B2 ruthenium aluminide in Pm-3m ((111) plane strained biaxially by +1%, remaining dimensions unchanged) was studied in PBE, where its N(E) within ~0.2 eV of EF equals 0.814 states/eV per atom, its average Fermi velocity equals 5.436 10⁵ m/s, its strain energy Es equals 4.216 meV per atom and its avg. in-plane stress (+ = tension) equals 4.613 GPa.

Within GFN1-xTB (tight binding), B6N5P in P-62m (remark: without LO-TO splitting) is found to have a top zone-centre optical mode of 1376 1/cm.